r²SCAN+SOC gives Na2MgBr2Cl2 [I4/mmm] an electron effective mass m* of 0.36 m₀. GGA-PBEsol gives KLiZn3O4 [Cm] an electron effective mass m* of 0.28 m₀. GLLB-SC predicts that GeS2 [I-42d] has an electron effective mass m* of 0.96 m₀. GGA-PBEsol gives ordered Ag2Si0.5Ge0.5S3 [Cm] (under 6 GPa pressure) an electron effective mass m* of 0.24 m₀. mBEEF predicts that MgPb3Se4 [P-43m] (remark: doubtful) has an electron effective mass m* of 0.48 m₀. HSE06+D3 gives ZrSn2S4Se2 [Cm] (ε_[010] = +1.6%, uniaxial) an electron effective mass m* of 0.68 m₀. r²SCAN gives Ba3Sc2Bi4 [C2/m] (+1.5% biaxial strain parallel to (100), zero out-of-plane strain) an electron effective mass m* of 1.13 m₀. GGA-PBEsol predicts that 2H-AgAlO2 (sheared by +4.5% between the [0001] and [11-20] axes) has an electron effective mass m* of 0.49 m₀. AK13 gives ZrMo2O8 [P-3m1] (+1% uniaxial strain along [1-100]) an electron effective mass m* of 0.97 m₀. GGA-PBEsol gives Ag2ZnSiO4 [Pc] an electron effective mass m* of 0.31 m₀. DFT-LDA predicts that ordered MgPb2I5.5Br0.5 [Pm] has an electron effective mass m* of 0.27 m₀. optPBE-vdW gives CHI3 [P63] (at 3 GPa) an electron effective mass m* of 0.63 m₀.